| Compound | Symmetry | Case | Method | Result |
|---|---|---|---|---|
| alpha-Al2O3 | R-3c | N on O's site next to a vacancy of Al, charge -3, spin 1/2, about C1 symmetry, nucleus: Al with 6 O at 1.91 to 1.92 Å, part of the defect, 3.71 Å from the atom with the most spin | HSE06 | ²⁷Al C_Q 3.88 MHz; EFG asymmetry parameter η 0.10; local spin population from Voronoi analysis 0.000 electrons |
| wurtzite AlN | - | Al vacancy, charge -1, spin 1, about Cs symmetry, nucleus: Al with 4 N at 1.87 to 1.89 Å, 1.87 Å from the atom with the most spin, mean of 2 alike | HSE06 | ²⁷Al C_Q -3.73 MHz; EFG asymmetry parameter η 0.60; local spin population from Voronoi analysis 0.000 electrons; integrated s spin density inside the atomic PAW sphere -0.003 electrons; p-orbital spin population in the atom's PAW sphere -0.005 electrons; atomic d spin population ρ_d (PAW sphere) 0.004 electrons |